{"formula": "Mn3FePt5Ni7", "sg": "P2, #3", "xc": "PET-OMat-S (machine-learned potential)", "bulk modulus [GPa]": 172}
{"formula": "omega-phase titanium", "case": "(0001) surface, 6.5 Å film", "xc": "GGA-PBEsol", "surface energy [J/m2]": 2.10, "expt.": "Ti (phase not stated): mean surface energy 1.69 J/m² (solid-vapor, at the melting point)"}
{"formula": "HfTiSe4", "sg": "C2/m, #12", "case": "sheet, 3 layers", "xc": "r2SCAN+D3(BJ)", "cleavage energy [J/m2]": 0.40}
{"formula": "WMoGeSi3", "sg": "Amm2, #38", "case": "(010) surface, 6.8 Å film", "xc": "GGA-PBEsol", "density of states within about 0.2 eV of the Fermi level [states/eV per atom]": 0.683}
{"formula": "NaBaP", "sg": "P-62m, #189", "case": "(10-10) surface, 13.6 Å film", "xc": "GGA-PBE", "remark": "doubtful: it includes the strain energy of another functional's geometry", "surface energy [J/m2]": 0.55}
{"formula": "cubic boron antimonide", "xc": "PET-OMAD-S (machine-learned potential)", "formation energy [eV/atom]": 0.36}
{"formula": "Li2PtH4", "sg": "I4/mmm", "case": "neutral Li vacancy, 28-atom cell, from the pure elements", "xc": "LAK", "remark": "doubtful: it includes the strain energy of another functional's geometry", "formation energy [eV]": 3.77}
{"formula": "manganous sulfide", "case": "(001) film, about 12 Å thick, with Cd for the outermost Mn", "xc": "RPBE", "work function [eV]": 2.80}